r²SCAN run on TaBa₃O₆ (space group C2/m, no. 12) (remark: has imaginary modes; may be too low, without LO-TO splitting) finished: phonon cutoff frequency = 727 cm⁻¹
r2SCAN+rVV10 run on copper aluminium ditelluride (CuAlTe₂) (space group I4̄2d, no. 122) finished: phonon cutoff frequency = 338 cm⁻¹, maximum longitudinal phonon frequency at the Gamma point = 334 cm⁻¹, first moment of the normalized phonon density of states = 161 cm⁻¹, Debye temperature θ_D from the average phonon frequency = 308 K, largest gap in the vibrational density of states (VDOS) = 112 cm⁻¹, zero-point vibrational energy = 29.9 meV atom⁻¹ [expt.: Debye temperature = 303 K (chalcopyrite)]
r2SCAN+rVV10 run on ordered AgI₀.₇₅Br₀.₂₅ (space group I4̄2m, no. 121) finished: phonon cutoff frequency = 137 cm⁻¹, maximum longitudinal phonon frequency at the Gamma point = 137 cm⁻¹, first moment of the normalized phonon density of states = 79 cm⁻¹, Debye temperature θ_D from the average phonon frequency = 151 K, largest gap in the vibrational density of states (VDOS) = 13 cm⁻¹, zero-point vibrational energy = 14.6 meV atom⁻¹
r2SCAN+rVV10 run on PdTl₂Cl₄ (space group P4/mmm, no. 123) finished: phonon cutoff frequency = 327 cm⁻¹, maximum longitudinal phonon frequency at the Gamma point = 326 cm⁻¹, first moment of the normalized phonon density of states = 131 cm⁻¹, Debye temperature θ_D from the average phonon frequency = 251 K, largest gap in the vibrational density of states (VDOS) = 57 cm⁻¹, zero-point vibrational energy = 24.3 meV atom⁻¹
r2SCAN+rVV10 run on Ge5Te6 (space group R-3m) finished: phonon cutoff frequency = 199 cm⁻¹, first moment of the normalized phonon density of states = 103 cm⁻¹, Debye temperature θ_D from the average phonon frequency = 198 K, largest gap in the vibrational density of states (VDOS) = 0 cm⁻¹, zero-point vibrational energy = 19.2 meV atom⁻¹, constant-volume specific heat (Cv, 298 K) = 0.237 kJ/(kg K)
r²SCAN run on InPS4 (space group I-4) finished: phonon cutoff frequency = 581 cm⁻¹, maximum longitudinal phonon frequency at the Gamma point = 576 cm⁻¹, first moment of the normalized phonon density of states = 252 cm⁻¹, Debye temperature θ_D from the average phonon frequency = 483 K, largest gap in the vibrational density of states (VDOS) = 92 cm⁻¹, zero-point vibrational energy = 46.9 meV atom⁻¹
r2SCAN+rVV10 run on β-SeO2 (space group Pmc21) finished: phonon cutoff frequency = 956 cm⁻¹, maximum longitudinal phonon frequency at the Gamma point = 956 cm⁻¹, first moment of the normalized phonon density of states = 363 cm⁻¹, Debye temperature θ_D from the average phonon frequency = 697 K, largest gap in the vibrational density of states (VDOS) = 139 cm⁻¹, zero-point vibrational energy = 67.6 meV atom⁻¹
r²SCAN run on TiCaN₂ (space group Pmmn, no. 59) finished: phonon cutoff frequency = 875 cm⁻¹, maximum longitudinal phonon frequency at the Gamma point = 875 cm⁻¹, first moment of the normalized phonon density of states = 370 cm⁻¹, Debye temperature θ_D from the average phonon frequency = 709 K, largest gap in the vibrational density of states (VDOS) = 0 cm⁻¹, zero-point vibrational energy = 68.7 meV atom⁻¹
r2SCAN+rVV10 run on MgH₂P₂O₆·4H₂O (space group P1̄, no. 2) finished: phonon cutoff frequency = 3679 cm⁻¹, maximum longitudinal phonon frequency at the Gamma point = 3679 cm⁻¹, first moment of the normalized phonon density of states = 988 cm⁻¹, Debye temperature θ_D from the average phonon frequency = 1894 K, largest gap in the vibrational density of states (VDOS) = 1517 cm⁻¹, zero-point vibrational energy = 183.7 meV atom⁻¹
r²SCAN run on Pd16S7 (space group I-43m) finished: phonon cutoff frequency = 387 cm⁻¹, first moment of the normalized phonon density of states = 177 cm⁻¹, Debye temperature θ_D from the average phonon frequency = 339 K, largest gap in the vibrational density of states (VDOS) = 68 cm⁻¹, zero-point vibrational energy = 32.9 meV atom⁻¹, constant-volume specific heat (Cv, 298 K) = 0.276 kJ/(kg K)
r2SCAN+rVV10 run on CsCu2ICl2 (space group P21/m) finished: phonon cutoff frequency = 246 cm⁻¹, maximum longitudinal phonon frequency at the Gamma point = 245 cm⁻¹, first moment of the normalized phonon density of states = 109 cm⁻¹, Debye temperature θ_D from the average phonon frequency = 208 K, largest gap in the vibrational density of states (VDOS) = 15 cm⁻¹, zero-point vibrational energy = 20.2 meV atom⁻¹
r²SCAN run on Mn₂YSi₂ (space group I4/mmm, no. 139) finished: phonon cutoff frequency = 404 cm⁻¹, first moment of the normalized phonon density of states = 249 cm⁻¹, Debye temperature θ_D from the average phonon frequency = 477 K, largest gap in the vibrational density of states (VDOS) = 43 cm⁻¹, zero-point vibrational energy = 46.2 meV atom⁻¹, constant-volume specific heat (Cv, 298 K) = 0.429 kJ/(kg K)
r²SCAN run on Au₂CuPS₄ (space group P1, no. 1) finished: phonon cutoff frequency = 525 cm⁻¹, maximum longitudinal phonon frequency at the Gamma point = 522 cm⁻¹, first moment of the normalized phonon density of states = 210 cm⁻¹, Debye temperature θ_D from the average phonon frequency = 404 K, largest gap in the vibrational density of states (VDOS) = 74 cm⁻¹, zero-point vibrational energy = 39.1 meV atom⁻¹
r2SCAN+U run on MnH2P2O7 (space group C2/c) finished: phonon cutoff frequency = 3000 cm⁻¹, maximum longitudinal phonon frequency at the Gamma point = 3000 cm⁻¹, first moment of the normalized phonon density of states = 689 cm⁻¹, Debye temperature θ_D from the average phonon frequency = 1321 K, largest gap in the vibrational density of states (VDOS) = 1450 cm⁻¹, zero-point vibrational energy = 128.1 meV atom⁻¹
r²SCAN run on Fe₆Si₂B (space group P6̄2m, no. 189) finished: phonon cutoff frequency = 616 cm⁻¹, first moment of the normalized phonon density of states = 277 cm⁻¹, Debye temperature θ_D from the average phonon frequency = 532 K, largest gap in the vibrational density of states (VDOS) = 126 cm⁻¹, zero-point vibrational energy = 51.5 meV atom⁻¹, constant-volume specific heat (Cv, 298 K) = 0.474 kJ/(kg K)
r²SCAN run on TaAg₃Ca₂O₆ (space group C2/m, no. 12) finished: phonon cutoff frequency = 761 cm⁻¹, first moment of the normalized phonon density of states = 295 cm⁻¹, Debye temperature θ_D from the average phonon frequency = 565 K, largest gap in the vibrational density of states (VDOS) = 50 cm⁻¹, zero-point vibrational energy = 54.8 meV atom⁻¹, constant-volume specific heat (Cv, 298 K) = 0.359 kJ/(kg K)